## cubic TaIrSi (tantalum iridium silicide) (space group F-43m), (001) in-plane biaxial strain of -2.25%, no out-of-plane cell relaxation
WC results
energy relative to the unstrained structure: 29.54 meV/atom
avg. in-plane stress (+ = tension): -12.37 GPa

## α′-Ag3In (space group Pm-3m), +0.5% axial strain in the [111] direction
WC results
remark: doubtful: the k-mesh, or the interpolation on it, may be too coarse
energy relative to the unstrained structure: 0.037 meV/atom
tension-positive uniaxial stress: 0.306 GPa

## orthorhombic Rb3KI4 (rubidium potassium iodide) (space group Cmmm), ε_biax = -1% in the (001) plane
MACE-MPA-0 (machine-learned potential) results
energy relative to the unstrained structure: 0.519 meV/atom
avg. in-plane stress (+ = tension): -0.167 GPa

## φ-AgIn2 (space group I4/mcm), ε_biax = -3% in the (001) plane
r²SCAN results
remark: doubtful: the k-mesh, or the interpolation on it, may be too coarse
energy relative to the unstrained structure: 13.69 meV/atom

## rhombohedral intermetallic NbAgCo3Ni (space group R3m), (0001) in-plane biaxial strain of +1.5%, no out-of-plane cell relaxation
CHGNet 0.3.0 (machine-learned potential) results
energy relative to the unstrained structure: 7.783 meV/atom
avg. in-plane stress (+ = tension): 6.119 GPa

## rhombohedral LiBiS2 (lithium bismuth sulfide) (space group R-3m), ε_biax = -0.75% in the (0001) plane
r2SCAN+D4 results
energy relative to the unstrained structure: 0.887 meV/atom
avg. in-plane stress (+ = tension): -0.860 GPa

## rhombohedral Al3B2As5 (space group R3m), (10-10) in-plane biaxial strain of +2.4%, no out-of-plane cell relaxation
MS0 results
energy relative to the unstrained structure: 15.42 meV/atom
avg. in-plane stress (+ = tension): 5.093 GPa

## chalcopyrite zinc germanium phosphide, ε_biax = +0.5% in the (110) plane
PBEsol results
energy relative to the unstrained structure: 0.551 meV/atom
avg. in-plane stress (+ = tension): 0.892 GPa

## Co2AgAl (space group P3m1), +2% uniaxial strain along [1-100]
EAM (force field) results
energy relative to the unstrained structure: 2.182 meV/atom
tension-positive uniaxial stress: 2.500 GPa

## rhombohedral intermetallic AuSn2 (space group R-3m), shear strain of +0.75% between the [11-20] and [0001] directions
HSE06 results
remark: doubtful
energy relative to the unstrained structure: 0.062 meV/atom
shear stress: 0.115 GPa

## Ga3AlPN3 (space group Pm), +1.6% uniaxial strain along [100], other dimensions held
SevenNet-0 (machine-learned potential) results
energy relative to the unstrained structure: 1.991 meV/atom
tension-positive uniaxial stress: 2.949 GPa

## wurtzite boron phosphide, +1% axial strain in the [11-20] direction
PET-OMat-S+D3(BJ) (machine-learned potential) results
energy relative to the unstrained structure: 1.321 meV/atom
tension-positive uniaxial stress: 3.720 GPa

## tetragonal Hf2Ge (hafnium germanide) (space group I4/mcm), +4.5% strain along the [100] axis, no transverse cell relaxation
rev-vdW-DF2 results
energy relative to the unstrained structure: 28.14 meV/atom
tension-positive uniaxial stress: 10.08 GPa

## orthorhombic BeCd2O3 (beryllium cadmium oxide) (space group Imm2), ε_biax = -0.8% in the (001) plane
MACE-MPA-0+D3(BJ) (machine-learned potential) results
energy relative to the unstrained structure: 0.579 meV/atom
avg. in-plane stress (+ = tension): -0.942 GPa

## orthorhombic intermetallic V2Ni2PtPd (space group Pmm2), (100) in-plane biaxial strain of -1.5%, no out-of-plane cell relaxation
CHGNet 0.3.0 (machine-learned potential) results
energy relative to the unstrained structure: 8.169 meV/atom
avg. in-plane stress (+ = tension): -7.233 GPa

## rhombohedral graphite (carbon) (space group R-3m), ε_biax = -3.6% in the (0001) plane
vdW-DF3-opt2 results
energy relative to the unstrained structure: 98.20 meV/atom
avg. in-plane stress (+ = tension): -54.44 GPa

## cubic ScAuGe (scandium gold germanide) (space group F-43m), +1.6% axial strain in the [111] direction
LDA results
energy relative to the unstrained structure: 2.456 meV/atom
tension-positive uniaxial stress: 2.566 GPa

## tetragonal BeCN2 (space group I-4m2), ε_biax = +1.5% in the (001) plane
PBEsol results
energy relative to the unstrained structure: 1.966 meV/atom
avg. in-plane stress (+ = tension): 2.639 GPa

## monoclinic Cu2CdSiS2Te2 (space group C2), -1% axial strain in the [001] direction
BEEF-vdW results
energy relative to the unstrained structure: 0.311 meV/atom
tension-positive uniaxial stress: -0.407 GPa

## TaIr2Cu (space group I4/mmm), +0.8% biaxial strain in the (001) plane
PET-MAD-S 1.6 (machine-learned potential) results
energy relative to the unstrained structure: 1.205 meV/atom
avg. in-plane stress (+ = tension): 1.726 GPa

## cubic BaSr3O4 (barium strontium oxide) (space group Pm-3m), ε_biax = -2% in the (001) plane
SevenNet-0 (machine-learned potential) results
energy relative to the unstrained structure: 7.532 meV/atom
avg. in-plane stress (+ = tension): -3.347 GPa

## monoclinic Be2Hg4TeSe5 (space group Cm), ε_biax = -3% in the (001) plane
PBEsol results
energy relative to the unstrained structure: 15.31 meV/atom
avg. in-plane stress (+ = tension): -3.314 GPa

## cubic YAlF6 (yttrium aluminum fluoride) (space group Fm-3m), ε_biax = -1.5% in the (001) plane
r²SCAN results
energy relative to the unstrained structure: 6.320 meV/atom
avg. in-plane stress (+ = tension): -4.465 GPa

## AgAlSe2 (space group P-4m2), -1.5% biaxial strain in the (001) plane
PET-OMAD-S (machine-learned potential) results
energy relative to the unstrained structure: 1.816 meV/atom
avg. in-plane stress (+ = tension): -0.832 GPa

## rhombohedral indium(III) oxide (space group R-3), shear strain of +2.25% between the [11-20] and [1-100] directions
r²SCAN results
energy relative to the unstrained structure: 1.675 meV/atom
shear stress: 1.773 GPa

## monoclinic LaHS2 (space group P21/m), -3% axial strain in the [100] direction
PET-MAD-S 1.6 (machine-learned potential) results
energy relative to the unstrained structure: 3.576 meV/atom
tension-positive uniaxial stress: -1.678 GPa

## Ga2AlBP4 (space group Amm2), -4.5% uniaxial strain along [010]
MACE-MPA-0 (machine-learned potential) results
energy relative to the unstrained structure: 15.63 meV/atom
tension-positive uniaxial stress: -5.956 GPa

## B2AsSb (space group R3m), +0.8% biaxial strain in the (0001) plane
r²SCAN results
energy relative to the unstrained structure: 1.867 meV/atom
avg. in-plane stress (+ = tension): 2.356 GPa

## monoclinic CsKBe2Br6 (cesium potassium beryllium bromide) (space group Cm), ε_biax = +0.75% in the (100) plane
SevenNet-l3i5 (machine-learned potential) results
energy relative to the unstrained structure: 0.264 meV/atom
avg. in-plane stress (+ = tension): 0.158 GPa

## cubic AcSCl (space group F-43m), ε_biax = -1% in the (111) plane
PET-OMat-S (machine-learned potential) results
energy relative to the unstrained structure: 1.256 meV/atom
avg. in-plane stress (+ = tension): -0.688 GPa

## wurtz-stannite MgCu2SiS4, ε_biax = +1.5% in the (001) plane
r²SCAN results
energy relative to the unstrained structure: 3.787 meV/atom
avg. in-plane stress (+ = tension): 2.142 GPa

## trigonal LaH2I (space group P-3m1), shear strain of +1.8% between the [11-20] and [0001] directions
PET-MAD-S 1.6+D3(BJ) (machine-learned potential) results
energy relative to the unstrained structure: 0.188 meV/atom
shear stress: 0.151 GPa